Relaxed structures from a DFT study of these cases:
- trihydrido(trimethylamine)aluminium adsorbed on a full inhibitor layer of (dimethylamino)trimethylsilane (bound by SiMe3(NMe2) + H* → SiC3H9* + C2H7N; 2.8 per nm²) on amorphous SiO2 with 4.1 OH per nm²
- the reaction AlH3(NMe3) → AlH3* + NMe3 (AlH3(NMe3) = trihydrido(trimethylamine)aluminium) at a full inhibitor layer of (dimethylamino)trimethylsilane (bound by SiMe3(NMe2) + H* → SiC3H9* + C2H7N; 2.8 per nm²) on amorphous SiO2 with 4.1 OH per nm²
- the reaction O-[C3H9Si]* + AlH3(NMe3) → O-AlH2(NMe3)* + [C3H9Si]H (AlH3(NMe3) = trihydrido(trimethylamine)aluminium) at a full inhibitor layer of (dimethylamino)trimethylsilane (bound by SiMe3(NMe2) + H* → SiC3H9* + C2H7N; 2.8 per nm²) on amorphous SiO2 with 4.1 OH per nm²
- the reaction O-H* + AlH3(NMe3) → O-AlH2(NMe3)* + H2 (AlH3(NMe3) = trihydrido(trimethylamine)aluminium) at a full inhibitor layer of (dimethylamino)trimethylsilane (bound by SiMe3(NMe2) + H* → SiC3H9* + C2H7N; 2.8 per nm²) on amorphous SiO2 with 4.1 OH per nm²
- trihydrido(trimethylamine)aluminium adsorbed on a full inhibitor layer of (dimethylamino)trimethylsilane (bound by SiMe3(NMe2) + H* → SiC3H9* + C2H7N; 2.8 per nm²), less one molecule per cell, on amorphous SiO2 with 4.1 OH per nm²
- the reaction AlH3(NMe3) → AlH3* + NMe3 (AlH3(NMe3) = trihydrido(trimethylamine)aluminium) at a full inhibitor layer of (dimethylamino)trimethylsilane (bound by SiMe3(NMe2) + H* → SiC3H9* + C2H7N; 2.8 per nm²), less one molecule per cell, on amorphous SiO2 with 4.1 OH per nm²
- the reaction O-H* + AlH3(NMe3) → O-AlH2(NMe3)* + H2 (AlH3(NMe3) = trihydrido(trimethylamine)aluminium) at a full inhibitor layer of (dimethylamino)trimethylsilane (bound by SiMe3(NMe2) + H* → SiC3H9* + C2H7N; 2.8 per nm²), less one molecule per cell, on amorphous SiO2 with 4.1 OH per nm²
- the reaction O-[C3H9Si]* + AlH3(NMe3) → O-AlH2(NMe3)* + [C3H9Si]H (AlH3(NMe3) = trihydrido(trimethylamine)aluminium) at a full inhibitor layer of (dimethylamino)trimethylsilane (bound by SiMe3(NMe2) + H* → SiC3H9* + C2H7N; 2.8 per nm²), less one molecule per cell, on amorphous SiO2 with 4.1 OH per nm²

They can include metastable forms and reference structures, such as a clean host or a free molecule. Learned potentials proposed many of the starting structures, and made any amorphous part.

A slab (AlC9H39O60Si32), relaxed in r2SCAN+rVV10 with the first 34 atoms held:
141
Lattice="12.0481 0 0 -0.1842 12.0409 0 0 0 27.5" pbc="T T F"
H 6.495 8.504 6
H 1.397 2.37 6.221
H 5.891 4.253 6.189
H 11.44 11.547 6.235
O 0.269 11.591 6.618
O 0.771 2.226 6.933
O 8.161 3.645 7.092
H 10.633 4.226 7.212
Si 6.606 3.958 7.436
Si 6.571 8.685 7.449
Si 0.771 0.764 7.654
O 7.192 10.182 7.743
H 2.94 4.14 7.884
Si 9.444 3.98 8.027
O 5.941 2.668 8.148
O 7.549 7.546 8.092
O 5.076 8.57 8.086
O 2.237 0.405 8.21
O 6.488 5.182 8.481
O 9.145 0.083 8.704
O 11.695 0.874 8.784
O 9.067 5.368 8.81
O 3.884 10.753 8.875
O 9.703 2.679 8.951
Si 7.654 6.183 8.968
Si 7.948 10.878 9
Si 3.326 0.06 9.347
Si 10.2 1.178 9.301
Si 4.285 9.267 9.312
O 8.806 9.659 9.647
O 2.968 8.441 9.835
O 6.863 11.426 10.101
O 5.329 9.28 10.562
O 2.308 11.819 10.685
Si 3.013 4.304 9.331
O 3.022 5.899 9.471
O 4.47 1.163 9.662
Si 5.359 2.517 9.658
O 4.378 3.745 9.989
O 1.801 3.617 10.16
O 7.284 6.453 10.514
Si 2.851 7.026 10.584
O 6.548 2.64 10.759
O 10.343 1.096 10.906
Si 9.215 9.474 11.207
O 1.411 6.784 11.299
O 10.704 9.998 11.472
O 11.744 3.274 11.564
O 4.131 7.047 11.596
Si 1.311 3.327 11.679
O 9.007 7.955 11.703
Si 7.123 11.477 11.719
O 9.057 3.183 11.751
Si 10.463 2.362 11.924
Si 7.665 7.079 11.939
Si 4.972 8.413 11.922
Si 7.612 2.463 11.964
Si 2.002 0.305 12.129
O 7.914 0.88 12.062
O 8.21 10.365 12.087
O 1.984 1.938 12.214
O 0.31 11.853 12.347
O 6.411 7.966 12.53
O 1.712 4.582 12.662
Si 1.193 6.126 12.774
Si 11.398 10.641 12.785
O 5.932 11.227 12.79
O 4 9.273 12.879
O 7.966 5.942 13.041
O 0.25 9.412 13.341
O 2.747 11.638 13.255
O 10.713 1.856 13.427
O 7.091 2.878 13.44
O 11.731 6.107 13.398
O 1.941 7.222 13.725
O 10.3 11.286 13.801
Si 3.375 10.312 13.956
Si 1.162 8.526 14.346
Si 5.954 11.336 14.438
Si 10.229 0.722 14.481
Si 8.32 6.181 14.61
H 4.274 3.459 14.717
O 9.662 7.103 14.66
O 6.117 0.863 14.821
O 8.691 1.145 14.816
Si 7.293 1.96 14.782
H 5.142 4.997 14.823
Si 11.195 6.68 14.832
H 6.582 7.544 14.836
O 2.296 9.527 14.882
O 4.536 10.764 14.958
O 7.138 10.527 15.151
H 1.794 2.099 15.346
C 4.606 4.242 15.404
O 8.771 4.849 15.412
O 7.08 6.902 15.354
O 0.083 7.882 15.376
H 0.542 3.284 15.725
H 8.117 4.179 15.728
O 11.051 0.747 15.835
H 3.713 4.715 15.823
O 11.285 5.526 16.024
O 7.091 2.947 16.052
H 10.449 5.008 16.071
C 1.179 2.507 16.155
H 9.926 10.006 16.251
H 1.629 11.425 16.36
H 9.161 8.451 16.581
Si 5.66 3.55 16.769
Si 7.528 10.304 16.781
Si 0.172 1.151 16.939
H 1.845 2.996 16.868
C 9.192 9.497 16.879
H 4.489 1.364 16.988
H 1.765 5.878 17.068
H 6.075 8.306 17.103
C 1.049 11.698 17.243
H 8.627 0.52 17.336
H 6.868 0.486 17.513
H 6.75 5.663 17.481
H 5.22 9.798 17.515
H 0.453 10.828 17.532
C 6.184 9.286 17.567
C 4.77 2.181 17.656
Al 0.29 5.792 17.69
C 7.598 11.949 17.652
H 9.555 9.534 17.91
C 6.24 4.833 17.972
H 3.851 2.594 18.082
H 1.76 11.893 18.051
H 10.587 2.401 18.326
H 11.703 7.13 18.282
H 11.966 4.441 18.445
C 11.319 1.609 18.494
H 5.356 1.775 18.482
H 5.382 5.249 18.507
H 6.418 9.126 18.623
H 6.915 4.398 18.712
H 7.704 11.766 18.726
H 10.795 0.731 18.88
H 12.003 1.965 19.266

A slab (C9H36O60Si32), relaxed in r2SCAN+rVV10 with the first 34 atoms held:
137
Lattice="12.0481 0 0 -0.1842 12.0409 0 0 0 27.5" pbc="T T F"
H 6.495 8.504 6
H 1.397 2.37 6.221
H 5.891 4.253 6.189
H 11.44 11.547 6.235
O 0.269 11.591 6.618
O 0.771 2.226 6.933
O 8.161 3.645 7.092
H 10.633 4.226 7.212
Si 6.606 3.958 7.436
Si 6.571 8.685 7.449
Si 0.771 0.764 7.654
O 7.192 10.182 7.743
H 2.94 4.14 7.884
Si 9.444 3.98 8.027
O 5.941 2.668 8.148
O 7.549 7.546 8.092
O 5.076 8.57 8.086
O 2.237 0.405 8.21
O 6.488 5.182 8.481
O 9.145 0.083 8.704
O 11.695 0.874 8.784
O 9.067 5.368 8.81
O 3.884 10.753 8.875
O 9.703 2.679 8.951
Si 7.654 6.183 8.968
Si 7.948 10.878 9
Si 3.326 0.06 9.347
Si 10.2 1.178 9.301
Si 4.285 9.267 9.312
O 8.806 9.659 9.647
O 2.968 8.441 9.835
O 6.863 11.426 10.101
O 5.329 9.28 10.562
O 2.308 11.819 10.685
Si 3.023 4.304 9.326
O 3.059 5.899 9.448
O 4.474 1.159 9.662
Si 5.361 2.511 9.657
O 4.379 3.735 9.996
O 1.799 3.625 10.147
O 7.313 6.462 10.519
Si 2.868 7.018 10.566
O 6.56 2.632 10.754
O 10.326 1.073 10.905
O 1.416 6.764 11.244
Si 9.2 9.487 11.221
O 10.671 10.044 11.523
O 11.745 3.241 11.552
O 4.137 7.037 11.587
Si 1.316 3.322 11.664
O 9.019 7.97 11.725
Si 7.097 11.477 11.715
O 9.06 3.165 11.815
Si 10.476 2.324 11.92
Si 4.976 8.404 11.924
Si 7.59 2.445 11.982
Si 7.673 7.094 11.958
Si 1.995 0.29 12.132
O 7.91 0.871 12.08
O 8.172 10.361 12.095
O 1.986 1.928 12.191
O 0.301 11.851 12.38
O 6.414 7.97 12.519
O 1.701 4.579 12.643
Si 1.175 6.131 12.723
O 5.861 11.269 12.737
Si 11.366 10.663 12.848
O 3.991 9.257 12.876
O 7.982 5.952 13.038
O 11.71 6.143 13.309
O 2.729 11.611 13.258
O 10.702 1.852 13.435
O 7.05 2.886 13.443
O 0.171 9.419 13.435
H 9.375 3.842 13.607
O 1.924 7.228 13.675
O 10.293 11.334 13.881
Si 3.356 10.28 13.958
Si 1.122 8.487 14.364
Si 5.915 11.355 14.385
Si 10.183 0.774 14.535
O 9.389 4.248 14.483
Si 8.612 5.688 14.504
H 1.168 1.979 14.578
H 4.143 3.437 14.688
O 6.084 0.871 14.798
Si 7.237 2 14.818
O 8.647 1.197 14.859
Si 11.309 6.476 14.881
O 9.727 6.818 14.858
O 2.275 9.492 14.883
O 4.522 10.758 14.949
H 4.971 4.966 15.013
O 7.151 10.554 15
O 0.117 7.763 15.413
C 4.417 4.145 15.475
C 1.464 2.144 15.616
H 11.177 4.442 15.642
H 2.498 1.811 15.712
O 7.508 5.665 15.672
H 9.63 9.031 15.719
H 1.439 3.222 15.786
O 11.692 5.234 15.849
O 10.974 0.906 15.91
H 3.491 4.555 15.884
H 7.345 4.752 15.962
O 6.928 2.941 16.097
H 6.619 7.773 16.314
H 1.135 11.023 16.452
C 9.355 9.65 16.572
Si 7.55 10.063 16.552
H 9.973 10.55 16.555
H 4.461 1.052 16.848
Si 0.314 1.224 16.759
Si 5.44 3.351 16.81
H 5.413 8.907 16.943
C 6.467 8.619 16.986
C 0.853 11.644 17.305
H 7.962 0.326 17.467
H 9.606 9.091 17.478
C 4.612 1.864 17.559
C 7.205 11.472 17.722
H 6.145 11.732 17.727
H 6.21 5.505 17.808
H 3.633 2.171 17.939
H 11.486 3.23 17.925
H 0.15 11.074 17.916
H 1.758 11.808 17.897
H 6.679 8.272 18.001
C 11.873 2.255 18.227
C 5.846 4.545 18.175
H 5.186 1.483 18.406
H 7.476 11.184 18.742
H 11.104 1.752 18.819
H 6.598 4.125 18.848
H 4.945 4.735 18.765
H 0.683 2.432 18.88

A slab (AlC12H48NO60Si32), relaxed in r2SCAN+rVV10 with the first 34 atoms held:
154
Lattice="12.0481 0 0 -0.1842 12.0409 0 0 0 27.5" pbc="T T F"
H 6.495 8.504 6
H 1.397 2.37 6.221
H 5.891 4.253 6.189
H 11.44 11.547 6.235
O 0.269 11.591 6.618
O 0.771 2.226 6.933
O 8.161 3.645 7.092
H 10.633 4.226 7.212
Si 6.606 3.958 7.436
Si 6.571 8.685 7.449
Si 0.771 0.764 7.654
O 7.192 10.182 7.743
H 2.94 4.14 7.884
Si 9.444 3.98 8.027
O 5.941 2.668 8.148
O 7.549 7.546 8.092
O 5.076 8.57 8.086
O 2.237 0.405 8.21
O 6.488 5.182 8.481
O 9.145 0.083 8.704
O 11.695 0.874 8.784
O 9.067 5.368 8.81
O 3.884 10.753 8.875
O 9.703 2.679 8.951
Si 7.654 6.183 8.968
Si 7.948 10.878 9
Si 3.326 0.06 9.347
Si 10.2 1.178 9.301
Si 4.285 9.267 9.312
O 8.806 9.659 9.647
O 2.968 8.441 9.835
O 6.863 11.426 10.101
O 5.329 9.28 10.562
O 2.308 11.819 10.685
Si 3.026 4.299 9.329
O 3.055 5.894 9.457
O 4.477 1.159 9.664
Si 5.369 2.511 9.665
O 4.385 3.736 9.996
O 1.807 3.611 10.151
O 7.301 6.461 10.515
Si 2.866 7.02 10.568
O 6.555 2.639 10.783
O 10.324 1.055 10.9
O 1.412 6.778 11.241
Si 9.177 9.482 11.226
O 11.735 3.224 11.534
O 10.652 10.024 11.527
O 4.13 7.044 11.595
Si 1.302 3.309 11.662
O 9.007 7.963 11.728
Si 7.087 11.489 11.72
O 9.076 3.15 11.832
Si 10.484 2.292 11.926
Si 4.979 8.404 11.928
Si 7.598 2.438 12.005
Si 7.666 7.082 11.955
Si 1.972 0.288 12.119
O 7.935 0.87 12.055
O 8.141 10.349 12.102
O 1.967 1.923 12.212
O 0.276 11.843 12.325
O 6.412 7.958 12.523
O 1.656 4.577 12.639
Si 1.144 6.13 12.705
Si 11.397 10.627 12.825
O 5.849 11.354 12.755
O 4.023 9.263 12.902
O 7.976 5.926 13.018
O 11.66 6.186 13.245
O 2.68 11.577 13.236
O 10.75 1.794 13.424
O 0.253 9.395 13.358
O 7.101 2.859 13.489
H 9.381 3.84 13.516
O 1.913 7.178 13.696
O 10.379 11.259 13.932
Si 3.339 10.282 13.959
O 9.453 4.235 14.398
Si 1.131 8.464 14.354
Si 5.878 11.421 14.409
Si 10.249 0.716 14.536
Si 8.591 5.622 14.481
H 4.566 4.855 14.739
O 8.696 1.064 14.792
Si 11.277 6.476 14.828
O 6.129 0.911 14.902
Si 7.349 1.975 14.866
H 2.968 4.131 14.908
O 9.684 6.761 14.903
O 2.287 9.458 14.891
O 4.46 10.856 14.945
O 7.048 10.523 15.025
H 1.988 0.756 15.099
H 4.4 3.217 15.389
C 3.951 4.214 15.378
H 6.18 7.657 15.386
O 0.052 7.784 15.364
H 11.325 4.4 15.478
O 7.461 5.536 15.62
O 11.757 5.222 15.745
H 7.175 4.615 15.808
O 11.043 0.933 15.906
H 1.704 2.313 15.87
H 9.347 8.878 16.039
C 1.805 1.242 16.058
O 7.29 2.913 16.162
H 11.874 10.231 16.227
H 3.188 7.189 16.271
C 5.974 8.22 16.296
H 4.937 8.562 16.26
Si 7.059 9.712 16.489
H 2.701 1.096 16.667
Si 0.286 0.562 16.879
H 1.788 6.313 16.899
C 8.846 9.388 16.861
H 9.42 4.857 17.032
H 9.347 10.347 17.022
Si 3.822 4.938 17.096
C 2.844 6.531 17.07
H 6.061 7.522 17.131
C 0.187 10.758 17.111
H 1.209 10.426 17.304
H 5.323 11.144 17.543
H 5.201 5.219 17.587
H 10.22 3.398 17.653
H 8.978 8.787 17.764
C 6.323 10.798 17.814
Al 7.479 2.531 17.879
C 9.729 4.331 17.928
H 11.61 10.432 17.945
H 1.986 3.562 18.018
H 7.47 5.69 17.974
H 2.93 7.077 18.012
H 6.951 11.667 18.018
H 8.529 1.347 18.078
C 3.018 3.763 18.311
H 3.551 2.813 18.373
C -0.018 1.363 18.532
H -0.009 2.453 18.486
H 10.423 4.962 18.491
H 6.127 2.55 18.716
N 8.526 4.032 18.736
H 6.232 10.234 18.747
H 11.064 1.037 18.925
C 7.749 5.276 18.94
H 0.758 1.061 19.241
H 2.999 4.202 19.313
H 6.85 5.047 19.51
H 8.361 6.002 19.486
H 9.563 2.624 19.914
C 8.936 3.502 20.056
H 8.048 3.227 20.625
H 9.495 4.269 20.601

A slab (AlC9H38NO60Si31), relaxed in r2SCAN+rVV10 with the first 34 atoms held:
140
Lattice="12.0481 0 0 -0.1842 12.0409 0 0 0 27.5" pbc="T T F"
H 6.495 8.504 6
H 1.397 2.37 6.221
H 5.891 4.253 6.189
H 11.44 11.547 6.235
O 0.269 11.591 6.618
O 0.771 2.226 6.933
O 8.161 3.645 7.092
H 10.633 4.226 7.212
Si 6.606 3.958 7.436
Si 6.571 8.685 7.449
Si 0.771 0.764 7.654
O 7.192 10.182 7.743
H 2.94 4.14 7.884
Si 9.444 3.98 8.027
O 5.941 2.668 8.148
O 7.549 7.546 8.092
O 5.076 8.57 8.086
O 2.237 0.405 8.21
O 6.488 5.182 8.481
O 9.145 0.083 8.704
O 11.695 0.874 8.784
O 9.067 5.368 8.81
O 3.884 10.753 8.875
O 9.703 2.679 8.951
Si 7.654 6.183 8.968
Si 7.948 10.878 9
Si 3.326 0.06 9.347
Si 10.2 1.178 9.301
Si 4.285 9.267 9.312
O 8.806 9.659 9.647
O 2.968 8.441 9.835
O 6.863 11.426 10.101
O 5.329 9.28 10.562
O 2.308 11.819 10.685
Si 3.025 4.302 9.33
O 3.039 5.897 9.465
O 4.475 1.162 9.664
Si 5.368 2.513 9.666
O 4.388 3.743 9.992
O 1.811 3.611 10.155
O 7.296 6.47 10.509
Si 2.859 7.023 10.578
O 6.55 2.635 10.789
O 10.328 1.059 10.899
Si 9.185 9.485 11.223
O 1.411 6.781 11.269
O 11.738 3.236 11.528
O 10.659 10.03 11.521
O 4.13 7.045 11.596
Si 1.306 3.313 11.666
O 9.013 7.965 11.722
Si 7.092 11.486 11.718
O 9.072 3.155 11.822
Si 10.484 2.306 11.914
Si 7.67 7.088 11.947
Si 4.98 8.404 11.929
Si 7.601 2.436 12.007
Si 1.982 0.288 12.124
O 7.938 0.867 12.062
O 8.149 10.351 12.099
O 1.969 1.923 12.209
O 0.288 11.84 12.334
O 6.416 7.958 12.522
O 1.666 4.574 12.651
Si 1.151 6.127 12.736
Si 11.398 10.63 12.825
O 5.852 11.338 12.75
O 4.016 9.26 12.902
O 7.999 5.919 12.989
O 2.697 11.586 13.245
O 11.676 6.162 13.308
O 10.745 1.814 13.413
O 0.24 9.389 13.36
O 7.116 2.848 13.499
H 9.41 3.824 13.552
O 1.914 7.186 13.719
O 10.374 11.274 13.919
Si 3.346 10.282 13.966
O 9.457 4.244 14.422
Si 1.124 8.473 14.363
Si 5.9 11.393 14.402
Si 10.275 0.732 14.53
Si 8.591 5.629 14.461
O 8.725 1.072 14.835
O 6.16 0.88 14.904
Si 7.362 1.963 14.875
Si 11.266 6.488 14.878
O 9.666 6.779 14.898
O 2.277 9.475 14.896
O 4.486 10.826 14.95
H 2.128 1.041 15.037
O 7.087 10.491 14.984
H 1.566 2.681 15.376
O 0.054 7.8 15.389
H 11.223 4.446 15.628
O 7.418 5.525 15.559
H 7.181 4.589 15.744
C 1.822 1.721 15.833
O 11.114 0.939 15.868
O 11.682 5.264 15.86
H 9.507 8.928 15.94
H 6.432 7.596 15.976
O 7.273 2.915 16.162
H 2.697 1.884 16.467
H 5.166 8.693 16.547
Si 7.298 9.88 16.522
C 6.206 8.388 16.69
C 9.113 9.564 16.731
H 9.66 10.509 16.708
H 0.676 10.664 16.688
Si 0.405 1.052 16.831
H 8.946 5.314 17.319
C 0.578 11.393 17.495
H 5.74 11.536 17.553
H 6.617 5.669 17.725
H 6.289 7.968 17.696
H 9.329 9.083 17.689
H 11.97 3.254 17.847
C 6.741 11.152 17.763
H 7.44 11.992 17.79
Al 7.41 2.621 17.899
H 1.513 11.379 18.061
C 0.003 2.229 18.217
H 11.826 11.05 18.155
H 8.732 1.813 18.266
C 9.092 4.986 18.344
H 9.897 4.256 18.392
H 6.017 2.294 18.595
H 11.109 1.955 18.698
N 7.842 4.362 18.837
C 6.72 5.323 18.75
H 6.723 10.726 18.77
H 0.794 2.215 18.97
H 9.348 5.853 18.961
H 5.804 4.827 19.069
H 6.917 6.18 19.401
H 8.856 3.264 20.321
C 8.029 3.969 20.252
H 7.118 3.496 20.617
H 8.25 4.855 20.855
